Calculated properties

isolated W adatom on Cu(100) whose top layer contains Cr at a fraction of 1/4 by GGA-PBEsol (remark: the adatom is metastable, as it's lower once it enters or rearranges the surface; functionals disagree on its spin; the added element's arrangement is assumed) -> ΔEex (exchange with a surface atom) -0.429 eV